First-principles data

| Crystal | Symmetry | System | Theory | Remark | Result |
|---|---|---|---|---|---|
| low-cristobalite SiO$_2$ (101) facet terminated by single silanols at 4.9/nm² | - | adsorbed product of the step O-H* + Zr(NEtMe)4 → O-Zr(NEtMe)3* + HNEtMe, adsorbed at an areal density of 0.61/nm² | r2SCAN on r2SCAN+rVV10 geometries | the product may have lower forms | E$_{vac}$(with adsorbate) − E$_{vac}$(without adsorbate) -0.47 eV |
| gaseous FeH(CO)4 | - | name: tetracarbonylhydridoiron | binary-encounter-Bethe (BEB) theory on Hartree-Fock orbitals with an ωB97M-V threshold | not checked against measurements; its ionization threshold is unsure; Hartree-Fock's electronic state may differ from DFT's | Maxwellian EII rate coefficient at kT_e = 2 eV 1.7e-16 m³/s; Maxwellian EII rate coefficient at kT_e = 3 eV 1.3e-15 m³/s; Maxwellian EII rate coefficient at kT_e = 5 eV 9.7e-15 m³/s; Maxwellian EII rate coefficient at kT_e = 10 eV 6.2e-14 m³/s |
| bare W(110) | - | AlCl3 adsorbed, 1.13 nm² cell | optB88-vdW//r2SCAN+rVV10 | not checked against measurements | molecular adsorption energy (negative if bound) -2.40 eV |
| supported Al_2 cluster on the θ-TaN(0001) surface with a complete NH layer in the next N positions | - | no reaction with the surface | RPBE | the same calculation in r2SCAN+rVV10 missed its lab check; an idealized termination | energy of the heaped or upright form less the flat-lying form 0.67 eV |
| gaseous AlH3(py)⁺ | - | doublet, cation of: trihydrido(pyridine)aluminium | ωB97X-D3(BJ) | - | minimum Al–H distance between central atom and ligand 1.556 Å; longest center-to-ligand Al–H distance 1.677 Å; r(Al-N) 1.916 Å; smallest H–Al–H valence angle 54 deg; θ$_{max}$(H–Al–H) 130 deg; smallest ∠(H–Al–N) 107 deg |
| hexagonal lanthana | - | complex of a La monovacancy and a N substitutional on O, charge +1, spin 1/2, on the O site with 4 La at a mean 2.39 Å, about C1 symmetry, nucleus: O with 1 N at 1.37 Å and 3 La at 2.55 to 2.58 Å, 1.37 Å from the atom with the most spin | r2SCAN on HSE06 geometries | in a test radical the isotropic part was over 25% off the all-electron value | ¹⁷O Fermi contact term -23.1 MHz; anisotropic part b of the ¹⁷O hyperfine interaction (A∥ = a$_{iso}$ + 2b) -24.8 MHz |
| hydroxylated rutile SnO2(110), with 4.7 terminal OH and 4.7 bridging OH per nm², after adsorbing 6.2 HCl per nm² | - | removal of one surface atom as SnCl4(g), 1.29 nm² surface cell | HSE06//r2SCAN+rVV10 | not checked against measurements; an upper bound; sensitive to the slab's thickness | ΔE$_{rem}$ (minimum over sites found, any ligands supplied by the surface) 3.93 eV |
| SiCl$_3$N(CH$_3$)$_2$ on the Ru/Si-terminated CsCl-type RuSi(110) surface | - | - | rev-vdW-DF2 | this method missed its lab check on binding energies | free energy of adsorption with harmonic vibrational contributions at 200 °C and 10 Pa 0.61 eV; free energy of adsorption with harmonic vibrational contributions at 300 °C and 10 Pa 0.87 eV; free energy of adsorption with harmonic vibrational contributions at 400 °C and 10 Pa 1.14 eV |
| indium-doped wurtzite GaN (8.33% of cation sites) | - | (0001) film, equibiaxial strain +3%, one SQS realization (Ga$_{44}$In$_4$N$_{48}$), single polarization domain | DFT-PBEsol | not checked against measurements | elastic tensor component C$_{11}$ 280 GPa; elastic tensor component C$_{12}$ 84 GPa; elastic tensor component C$_{13}$ 82 GPa; elastic tensor component C$_{33}$ 305 GPa; elastic tensor component C$_{44}$ 90 GPa |
| O(ads) on bare Ru(10$\bar{1}$0), atomic adsorption | - | areal density of adsorbates: 1.09 nm⁻² | r2SCAN+rVV10 | this method missed its lab check | adsorbate binding energy E$_b$ (more negative = stronger binding) -5.77 eV; adsorption energy per half O$_2$ molecule consumed, free O$_2$ as reference -2.93 eV |
| CH$_3$C adsorbed on Co(0001) | - | surface cell area 0.85 nm² | r2SCAN+rVV10//rev-vdW-DF2 | not checked against measurements; a forced packing, past saturation; its magnetic state may differ from rev-vdW-DF2's | ΔE$_f$ per adsorbate at 11.8 nm^-2 vs. CH$_4$(g) and H$_2$(g), mean 2.51 eV; ΔE$_f$ per adsorbate at 12.9 nm^-2 vs. CH$_4$(g) and H$_2$(g), mean 3.05 eV |
| one K atom on free-standing monolayer 1H-WSe2 with one Se vacancy in the upper face | - | where it lands from above, in a periodic sheet of 80 atoms | HSE06+rVV10 on r2SCAN+rVV10 geometries | - | HOMO energy relative to the vacuum level on the atom's side -4.29 eV; E$_{LUMO}$ − E$_{vac}$ (atom side) -3.19 eV |
| amorphous InGaZnO4 with 6.9 OH per nm² | - | F atom (bonded to Ga of the surface; accepting an H bond from O) of reacted F2 (split into F (on Ga and Zn) and F (on Ga)), coverage 0.86 per nm² | r2SCAN on r2SCAN+rVV10 geometries | one small patch, and a learned potential made the glass; the surface is metastable, as it has a lower form; other products may be lower | Q$_{Bader}$ of F (ground state) -0.75 e; q$_{Bader}$(F) with the core hole (hole charge included) 0.02 e; core-hole-induced increase in the adsorbate's Bader electron count (overestimates CT) 0.24 |
| bixbyite indium(III) oxide | - | O self-interstitial, C1 geometry, q = +1 | HSE06 at r2SCAN's lattice | - | O-O bond distance at the defect site 1.311 Å |
| Si (silicon) | - | complex of F at an interstitial site and a Zn substitutional, charge 0, spin 1/2, about Cs symmetry, nucleus: Si with 3 Si at 2.32 to 2.34 Å and 1 Zn at 2.51 Å, with the most spin | DD-PBE0 on HSE06 geometries | - | ∫(ρ↑ − ρ↓) dV over the atom's Voronoi cell 0.273 electrons |
| a free-standing (010) film of 10 cation layers cut from β (C2/m) Ga2O3 | - | indexed on a 12.2 × 3.0 × 5.8 Å cell, with 3 × (O replaced by NH) on each face per 69 Å² cell | PBEsol on r2SCAN+rVV10 geometries | not checked against measurements | surface energy γ (mean of both faces, relative to the crystal and free NH3 and H2O at 0 K) 1.63 J m⁻²; energy relative to the bulk β (C2/m) phase and free NH3 and H2O at 0 K 352.7 meV per cation; reaction energy relative to the bare film per O replaced by NH, with NH$_3$ consumed and H$_2$O released (negative if favorable) 0.393 eV |
| a shorted capacitor of polar (Pca21) Hf0.5Zr0.5O2 (001) between Mo(110) electrodes | - | 8 cation planes thick, ordered alloy, bcc Mo strained to fit the film, abrupt single-domain model, polarization counted from cubic fluorite, with 1/6 O removed for each outermost cation at its top interface, polarized toward the top interface | TASK on r2SCAN+rVV10 geometries | not checked against measurements | top-contact Schottky barrier for electrons minus that of the stoichiometric contact 0.11 eV |
| the aqueous cleavage of the Si-O bond of Si(OSiH3)F2-OSiH3 (a cluster model of SiO2) by H2PO4⁻ | - | 3 further explicit waters, etchant at 1 mol/L, associative path | r2SCAN-D4/SMD//B3LYP-D4 | this method missed its lab check | Δ‡G at 25 °C (greatest increase from the reactants or any preceding local minimum) 38.8 kJ/mol; decadic logarithm of the Eyring–Polanyi rate per bond in s⁻¹ at 25 °C with etchant at 1 mol dm⁻³ 6.0 |
| P2 adsorbed on the Al/Sc-terminated Al$_3$Sc(111) surface | - | - | RPBE//rev-vdW-DF2 | the same calculation in rev-vdW-DF2 missed its lab check | energy of formation from PH$_3$(g) and H$_2$(g) -1.29 eV |
| alpha-Al2O3 | R-3c | Bi on Al's site, neutral, averaged over directions | r2SCAN + T-matrix and Boltzmann transport | this method missed its lab check; may not be converged in the phonon mesh | lattice contribution to the thermal conductivity at room temperature with 1 × 10¹⁷ defects per cm³ 39.5 W/(m K); κ$_{ph}$ (T = 300 K, n$_{def}$ = 1 × 10¹⁸ cm⁻³) 39.0 W/(m K); lattice thermal conductivity (LTC) with 1 × 10^19 defects/cm^3 at room temperature 35.9 W/(m K); lattice thermal conductivity (LTC) with 1 × 10^20 defects/cm^3 at room temperature 24.4 W/(m K); κ$_{lat}$(300 K) at a defect concentration of 1×10²¹ cm⁻³ 9.15 W/(m K) |
| monoclinic (P21/c) Hf0.5Zr0.5O2 with Y on 6.25% of the cation sites, compensating vacancies on 1.56% of the O sites and uncompensated vacancies on 1.56% of the O sites | - | stress-free, one quasi-random Hf15Zr15Y2O62 cell | DFT-PBEsol | not checked against measurements; only r2SCAN+rVV10 found the lowest electronic state | mean static dielectric constant at fixed strain 20.2; ⟨ε$_∞$⟩ 5.43; lowest principal static dielectric constant at constant strain 18.4; intermediate principal static dielectric constant (strain-clamped) 20.5; maximum principal value of the clamped static dielectric tensor (constant strain) 21.7 |
| amorphous In-Ga-Zn oxide (In:Ga:Zn = 1:4:1) | - | O atom (bonded to 3 Ga; 2.43 Å from the defect) at interstitial H (charge -1; as H on metal; nearest metals Zn at 1.6 Å, Ga at 1.8 Å, Ga at 2.7 Å, Ga at 3.4 Å and Ga at 3.4 Å) | DFT (r2SCAN) | not checked against measurements; a learned potential made the glass; usually not the lowest form at this charge; without the cell's charged background, about 0.2 eV higher per unit of positive charge; with the core hole its sign may differ | O 1s binding energy shift without final-state effects, relative to the O average in the defect-free film -0.55 eV; defect-induced initial-state shift in the O 1s binding energy of the same atom -0.20 eV |
| amorphous-phase ZrO$_2$ | - | reaction Zr-O + H2O → Zr-OH + H-O of one molecule with one Zr-O bond, molecule alongside, prior to cleavage of one 1.99 Å bond chosen for its low-lying saddle point, between the attacked Zr (bonded to 6 O) and the leaving O (bonded to 2 Zr, angle at O 119°) | r2SCAN+rVV10 | a learned potential made the glass; other bonds change too | distance between the attacked Zr and the leaving O 2.02 Å; distance of the molecule's oxygen atom from the attacked zirconium atom 2.29 Å; distance between the O of the molecule and the transferred H 0.98 Å; distance of the transferred hydrogen atom from the leaving oxygen atom 2.23 Å |
| m-hafnia | - | C at an interstitial site, total magnetization (μB): 1 for q = -3, 0 for q = -4, metastable minimum for q = -3 | DD-r2SCAN | one charge is never the lowest (negative U); the same atoms are lower as another defect; an unsure charge correction | generalized coordinate change ΔQ, charge states -3/-4 3.99 amu^½ Å; maximum ionic displacement between the -3 and -4 charge states 0.26 Å |